{"formula": "ZnGaAsS", "sg": "R3m", "case": "+1.5% biaxial strain in the (0001) plane", "xc": "r²SCAN", "strain-induced change in total energy [meV/atom]": 4.572, "avg. in-plane stress (+ = tension) [GPa]": 2.375}
{"formula": "Nb4AsP3", "sg": "Pmm2, orthorhombic", "case": "(001) in-plane biaxial strain of -1.5%", "xc": "HSE", "remark": "without LO-TO splitting", "top zone-centre optical mode [1/cm]": 401}
{"formula": "Rb2LiRhBr6", "sg": "P-3m1, trigonal", "xc": "PET-OMAD-S (machine-learned potential)", "formation energy [eV/atom]": -1.3}
{"formula": "K3Ta2AsO9", "sg": "P-3m1, trigonal", "xc": "MACE-MPA-0 (machine-learned potential)", "remark": "without LO-TO splitting", "top zone-centre optical mode [1/cm]": 862}
{"formula": "Ga2Si2O7", "sg": "Fd-3m, cubic", "xc": "HSE", "crystallographic density D_x [g/cm^3]": 5.441, "mean nearest-neighbor separation [Å]": 1.811, "cell parameter a [Å]": 9.090, "mean Ga-site bond distance (CN = 2) [Å]": 1.968}
{"formula": "InGa3AsBi3", "sg": "Amm2, orthorhombic", "case": "(001) in-plane biaxial strain of +0.5%", "xc": "GGA-PBEsol", "V/N [Å3/atom]": 31}
{"formula": "Ni4PdPt3", "sg": "I4/mmm, tetragonal", "xc": "PET-OMat-S (machine-learned potential)", "c44 [GPa]": 110.1, "Hill-averaged Poisson ratio": 0.325, "longitudinal wave speed c_L in a polycrystal [km/s]": 4.629, "transverse acoustic velocity v_T in polycrystalline form [km/s]": 2.355, "Debye temperature derived from elastic moduli [K]": 331.9}
{"formula": "LaBN2", "sg": "R-3m, rhombohedral", "xc": "GGA-PBEsol", "lowest q = 0 optical phonon frequency ν_opt (minus sign if imaginary) [1/cm]": 204.5, "κ_l,avg (300 K) [W m-1 K-1]": 16.59, "κ_ph(300 K) perpendicular to the c axis [W m-1 K-1]": 15.81, "direction-averaged lattice contribution to the thermal conductivity at 300 K with every element isotopically pure [W m-1 K-1]": 16.64, "mean high-frequency relative permittivity": 4.887, "direction-averaged n(0)": 2.211}
{"formula": "MgZr3", "sg": "I4/mmm, tetragonal", "case": "(001) in-plane biaxial strain of -0.75%", "xc": "r2SCAN+D3(BJ)", "remark": "doubtful: the average over energy may be far from the value at the Fermi level itself, and can even change the other way", "DOS near E_F (about ±0.2 eV) [states/eV per atom]": 0.746}
{"formula": "Zr3Sb", "sg": "Pm-3m, cubic", "xc": "r²SCAN", "formation energy [eV/atom]": -0.5}
{"formula": "LaAg5", "sg": "P6/mmm", "xc": "HSE", "c33 [GPa]": 120.8, "c44 [GPa]": 22.15, "Hill-averaged Poisson ratio": 0.351, "longitudinal wave speed c_L in a polycrystal [km/s]": 3.498, "transverse acoustic velocity v_T in polycrystalline form [km/s]": 1.676, "Debye temperature derived from elastic moduli [K]": 201.1}
{"formula": "InAl3BN5", "sg": "R3m, rhombohedral", "xc": "GGA-PBEsol", "hole effective mass m_h* harmonically averaged over directions [m_0]": 0.693}
{"formula": "Mg3RuGa3Ge2", "sg": "P-62m", "xc": "MACE-MPA-0 (machine-learned potential)", "bulk modulus [GPa]": 63}
{"formula": "KRb3SeTe", "sg": "R3m, rhombohedral", "xc": "GGA-PBEsol", "mean high-frequency relative permittivity": 3.479, "direction-averaged n(0)": 1.865, "birefringence (n_e − n_o)": -0.001}
{"formula": "chalcopyrite CuTlTe2", "case": "(001) in-plane biaxial strain of -0.5%", "xc": "GGA-PBEsol", "V/N [Å3/atom]": 30}
{"formula": "CdZnPb2As4", "sg": "I-4, tetragonal", "xc": "r2SCAN+SOC", "DOS near E_F (about ±0.2 eV) [states/eV per atom]": 0.038}